First-principles data

Crystal & Case & Functional & Remark & Result \\
\hline
a-SiO$_{2}$ with CH$_{3}$ bonded to surface Si at 4.1 groups/nm² & surface O atom (bonded to 2 Si; 2.8 Å below the adsorbate-free surface's top heavy atom) beside reacted Cl2 (split into CH3Cl (with CH3 from the slab, with no bond to the surface) and Cl (on Si)), adsorbed at a surface density of 0.69 × 10¹⁴ per cm² & PBEsol ΔSCF on r²SCAN+rVV10 geometries & its lab check passed, but had no case like this; one small patch, and a learned potential made the glass; other products may be lower & BE(O 1s) relative to E$_{vac}$ of the surface prior to adsorption (single-line experimental calibration) 537.35 eV; O 1s chemical shift referenced to the substrate's own O 1s line 0.05 eV \\
amorphous Al2O3 with 7.2 OH per nm² & O atom (bonded to H and C, and to Al of the surface) of intact adsorbed EtOH, coverage 0.90 per nm² & PBEsol ΔSCF on r²SCAN+rVV10 geometries & one small patch, and a learned potential made the glass; the surface is metastable, as it has a lower form & BE(O 1s) relative to E$_{vac}$ of the surface prior to adsorption (single-line experimental calibration) 539.66 eV; O 1s chemical shift referenced to the substrate's own O 1s line 3.62 eV \\
hydroxylated ($\bar{1}$11) surface of monoclinic HfO$_{2}$ with 2.3 terminal and 2.3 bridging OH groups per nm² & surface O atom (bonded to 3 Hf, and to Hf of the adsorbate; 1.2 Å below the adsorbate-free surface's top heavy atom) beside reacted HfCl4 (split into Cl3Hf (on Hf and O) and Cl (on Hf)), adsorbed at a surface density of 0.76 × 10¹⁴ per cm² & r²SCAN ΔSCF on r²SCAN+rVV10 geometries & its lab check passed, but had no case like this; other products may be lower & BE(O 1s) relative to E$_{vac}$ of the surface prior to adsorption (single-line experimental calibration) 535.04 eV; O 1s chemical shift referenced to the substrate's own O 1s line -0.17 eV; O 1s core-level shift excluding final-state screening, relative to the same line of the substrate -0.12 eV; O 1s final-state shift vs. the substrate line -0.05 eV \\